DFT results

Crystal	Space group	Case	Theory	Remark	Result
indium gallium zinc oxide	R3m, no. 160	substitutional Ti on the In site, ordered host, 1×10²⁰ defects per cm³ in charge state +1, excluding free-carrier scattering	PBEsol (partly with r2SCAN force constants) + T-matrix and Boltzmann transport	the same calculation in r2SCAN missed its lab check on dopants that give free carriers; the defect's scattering is probably a little low; the change in the bonds probably reaches beyond the atoms calculated; the real, disordered material conducts heat much less well	κ_L (⊥ c, 300 K) 22.5 W m-1 K-1; lattice thermal conductivity along the c axis at room temperature 17.2 W m-1 K-1
CH3CCH on the Al/Ni-terminated (110) surface of NiAl	-	-	RPBE//rev-vdW-DF2	the same calculation in rev-vdW-DF2 missed its lab check	ΔE_ads (negative for stable adsorption) -1.13 eV; formation energy relative to CH4(g) and H2(g) 3.83 eV
polar orthorhombic Hf0.5Zr0.5O2(001) thin film (space group Pca2_1) with cobalt-terminated CoSi2(001) top and bottom electrodes shorted together	-	8 cation layers thick, ordered alloy, fluorite-type CoSi2 strained to match the film, abrupt interfaces, single domain, polarization referenced to cubic fluorite	PBEsol in Quantum ESPRESSO on r2SCAN+rVV10 geometries	the same calculation in HSE06 missed its lab check; the electrode is strained by up to 5.1%	electron barrier height for polarization directed away from the interface 1.38 eV; electron Schottky barrier height with polarization pointing toward the interface 2.46 eV; E_F − E_V at the interface that the polarisation points away from 2.69 eV; E_F − E_V at the interface that the polarisation points towards 1.61 eV
adsorbed CH2CCCH2CHC on Ir(211)	-	-	RPBE//rev-vdW-DF2	the same calculation in rev-vdW-DF2 missed its lab check	formation energy relative to CH4(g) and H2(g) 6.83 eV
gas-phase dissociative ionization e⁻ + Zn(NEtMe)2 → Zn(NEtMe) + NEtMe⁺ (rearranged) + 2 e⁻	-	-	ωB97M-V//ωB97X-D3(BJ)	not checked against measurements	minimum energy thermochemically required for the reaction at 0 K 8.24 eV
gaseous BN	-	name: boron mononitride	ωB97X-D3(BJ)	-	distance between the boron and nitrogen atoms 1.318 Å
amorphous SiO2 with 4.1 OH per nm²	-	reaction O-H* + MoOF4 → O-MoOF3* + HF at a full inhibitor layer of bis(dimethylamino)dimethylsilane (bound by SiMe2(NMe2)2 + H* → SiC4H12N* + C2H7N; 2.1 per nm²), 1.45 nm² cell, gas at 10 Pa	transition-state theory on r2SCAN+rVV10	not checked against measurements; one patch of a glass that a learned potential made; the slab has a lower form; with estimated vibrations	log10(net TOF / s⁻¹) at 250 °C, without competing reactions -1.5; log10(net TOF / s⁻¹) at 400 °C, without competing reactions -1.4; log10(net TOF / s⁻¹) at 550 °C, without competing reactions -1.3
wurtzite ZnO	P63mc	interstitial Cl	DD-RSH-CAM	a lower state may be missing; a further charge may be stable; this method missed its lab check	highest stable charge state 1 e; lowest stable charge state q -1 e
amorphous Si3N4 surface with 4.3 NH2 nm⁻² and 4.3 NH nm⁻²	-	HfCl4 adsorbed on a full inhibitor layer of 1,2-ethanedithiol (bound by ethanedithiol + NH2* → C2H5S2* + NH3; 3.4 per nm²), 1.16 nm² supercell	transition-state theory on ωB97M-V//r2SCAN+rVV10	not checked against measurements; one patch of a glass that a learned potential made; the reference layer relaxed to a lower form; the slab has a lower form; with estimated vibrations	activation energy of non-dissociative desorption at 250 °C (Arrhenius) 1.23 eV; log10(k_des/s⁻¹) for molecular desorption at 150 °C 2.8; log10(k_des/s⁻¹) for molecular desorption at 250 °C 5.6; log10(k_des/s⁻¹) for molecular desorption at 350 °C 7.5
heterostructure of two (110)-oriented body-centered cubic tungsten leads separated by 4 atomic planes of (001)-oriented TiN in the rock-salt structure	-	bottom/middle/top, surface cell ratio 15:12:15, ε_max = 2.2%, in-plane rotation of close-packed rows between adjacent crystals 8° (lower interface), 8° (upper interface)	r2SCAN meta-GGA	this method missed its lab check; an idealized interface	thermodynamic work of adhesion, upper tungsten on TiN 2.38 J m-2
gaseous C2F5Cl⁻	-	doublet, much stretched, anion of: chloropentafluoroethane	ωB97X-D3(BJ)	-	minimum Hirshfeld atomic charge q(F) -0.13 e; max. Hirshfeld charge on one F atom -0.09 e; minimum Hirshfeld atomic charge q(C) 0.00 e; max. Hirshfeld charge on one C atom 0.16 e; Hirshfeld charge on Cl -0.64 e; minimum Hirshfeld spin population on any F atom 0.00
gas-phase reaction SeHI⁻ → SeI⁻ + H	-	-	ωB97M-V//ωB97X-D3(BJ)	not checked against measurements	0 K dissociation energy 2.41 eV
wurtzite beryllia	P63mc, no. 186	substitutional P on the Be site, charge state +3	r2SCAN meta-GGA	-	interatomic separation r(P-O) for the 3 O atoms closest to P 1.54 Å; force constant k of the P–O stretch (3 nearest O atoms) 30.7 eV/Å²; P–O distance (4th nearest O atom) 1.55 Å; spring constant along the line from phosphorus to the 4th closest oxygen atom 28.8 eV/Å²
amorphous indium gallium zinc oxide with an atomic ratio of In:Ga:Zn = 1:4:1	-	Ga atom (neighbours O at 1.78, 1.81 and 1.87 Å; nearest metal Ga at 2.90 Å; 1.55 Å from the defect) at an O vacancy (charge +1; the missing O was bonded to 1 In and 2 Ga; nearest metals Ga at 1.5 Å, Ga at 1.8 Å, In at 2.2 Å, Ga at 3.4 Å and In at 3.4 Å)	r2SCAN meta-GGA	not checked against measurements; a learned potential made the glass; this method's Ga and In couplings were 30 to 70% too small in two measured radicals; the isotropic part lacks core polarization; this form is never the stable one in HSE06	isotropic component of the ⁶⁹Ga hyperfine coupling tensor 784 MHz; ⁶⁹Ga principal hyperfine coupling (smallest in magnitude) 727 MHz; principal value of A(⁶⁹Ga) with the second-largest magnitude 735 MHz; principal ⁶⁹Ga hyperfine coupling constant of largest magnitude 891 MHz
hydroxylated monoclinic ZrO2(-111) with 4.5 bridging OH nm⁻²	-	reaction O-H* + HfCp2Me2 → O-Hf(C5H5)Me2* + CpH (HfCp2Me2 = bis(cyclopentadienyl)dimethylhafnium), cell footprint 1.33 nm², gas pressure set to 10 Pa	transition-state theory on rev-vdW-DF2//r2SCAN+rVV10	this method missed its lab check on sticking probabilities; a lower path may exist; includes a rearrangement of the surface; with estimated vibrations	log10(k/s⁻¹) from the adsorbed state at 250 °C 4.5
the gas-phase reaction SbMe2(hmds) → SbMe2 + hmds	-	hmds: bis(trimethylsilyl)amido	a collision-limit estimate on ωB97M-V//PBE0-D3(BJ)	not checked against measurements	maximum possible log10 k∞ at 200 °C, k∞ in s⁻¹ -10.6; maximum possible log10 k∞ at 300 °C, k∞ in s⁻¹ -5.2; maximum possible log10 k∞ at 400 °C, k∞ in s⁻¹ -1.4
isolated Li⁰–Co⁰ atom pair	-	lowest-lying state found, measured from the free-atom dissociation limit	scalar-relativistic LDA	not checked against measurements	interaction energy ΔE_int at 0.3 Å 703.8 eV; interaction energy ΔE_int at 0.35 Å 473.1 eV; interaction energy ΔE_int at 0.4 Å 330.2 eV; interaction energy ΔE_int at 0.45 Å 238.0 eV; interaction energy ΔE_int at 0.5 Å 175.8 eV; interaction energy ΔE_int at 0.6 Å 99.53 eV
gas-phase reaction HfCpCl3 + Si(CH3)(OSiH3)3 → Hf(CH3)CpCl2 + SiCl(OSiH3)3	-	second reactant: a molecular model of a methyl; surface modeled: a low-k organosilicate	transition-state theory with Eckart tunneling on ωB97M-V//ωB97X-D3(BJ)	not checked against measurements; another of the model's groups binds in the highest saddle, which may lie too low	log10 P_rxn (per collision, T = 100 °C, high-pressure limit) -30.1; log10 P_rxn (per collision, T = 200 °C, high-pressure limit) -25.6; log10 P_rxn (per collision, T = 300 °C, high-pressure limit) -22.6; log10 P_rxn (per collision, T = 400 °C, high-pressure limit) -20.5
isolated He⁰–Cl⁰ atom pair	-	lowest-energy state found, μ > 0 for Cl(δ+) polarity	scalar-relativistic r2SCAN	-	electric dipole moment at an internuclear distance of 0.6 Å 1.16 D; electric dipole moment at an internuclear distance of 0.7 Å 1.20 D; electric dipole moment at an internuclear distance of 0.8 Å 0.67 D; electric dipole moment at an internuclear distance of 0.9 Å -1.47 D; electric dipole moment at an internuclear distance of 1 Å -2.53 D; electric dipole moment at an internuclear distance of 1.1 Å -1.90 D
PH3 adsorbed on the clean Ta(110) surface	-	coverage 0.81 per nm², reacted: split into P (on Ta) and 3 × H (on Ta), 3 P-H bonds opened	RPBE	the same calculation in r2SCAN+rVV10 missed its lab check	reactive adsorption energy from the gas (negative if exothermic) -4.42 eV
Ru (0001), bare	-	reaction Ru(EtCp)2 → C14H17Ru* + H* (by C-H scission; Ru(EtCp)2 = bis(ethylcyclopentadienyl)ruthenium) at a full inhibitor layer of 1,2,4-triazole (bound by triazole → C2H3N3*; 3.8 per nm²), 1.57 nm² supercell	optB88-vdW//r2SCAN+rVV10	not checked against measurements; an unconfirmed saddle; the inhibitors move aside, over an unknown barrier	E_TS relative to the separated reactants 0.26 eV; barrier height measured from the adsorbed state 1.22 eV; change in transition-state energy on inhibition, inhibited minus uninhibited, most favourable site on each surface 1.93 eV
step in which surface-bound Al(N(CH3)2)3 and TiBr4 react to leave Al(N(CH3)2)3Br and TiBr3 bound to the aluminum-terminated (110) face of gamma-TiAl	-	-	harmonic transition-state theory on RPBE//rev-vdW-DF2	may include the slab's own magnetism; the program warned about an electronic state	log10(k_f/s⁻¹) at 200 °C, per site at unit coverages 2.5; log10(k_f/s⁻¹) at 300 °C, per site at unit coverages 4.3; log10(k_f/s⁻¹) at 400 °C, per site at unit coverages 5.6; base-10 logarithm of the per-site reverse rate constant in s⁻¹ at 300 °C and unit coverages 7.6
amorphous indium gallium zinc oxide with an atomic ratio of In:Ga:Zn = 2:1:1	-	O atom (of a hydroxyl; neighbours Zn at 1.98 Å (which has 5 O), In at 2.06 Å (5 O); H at 0.985 Å; 0.98 Å from the defect) at interstitial H (charge +1; as a hydroxyl; nearest metals Zn at 2.5 Å, In at 2.5 Å, In at 2.6 Å, Ga at 2.7 Å and In at 3.1 Å), broadened by 1 eV, energy scale aligned to the experimental peak of ZnO	r2SCAN with half a core hole	not checked against measurements; a learned potential made the glass	O K-edge absorption intensity at the top of peak 1 of 3 (as a cross section) 0.56 Mb; X-ray absorption cross-section σ at the 2nd of 3 O K-edge peaks 1.13 Mb; O K-edge absorption cross section at the 3rd of 3 peaks 1.23 Mb
bare Cu(110) facet	-	reaction SiMe3(NMe2) → SiMe3* + NMe2* (dissociative adsorption), 1.08 nm² surface cell	RPBE//r2SCAN+rVV10	not checked against measurements	adsorption energy before reaction (negative if bound) 0.56 eV; reaction energy from separated reactants to product 0.86 eV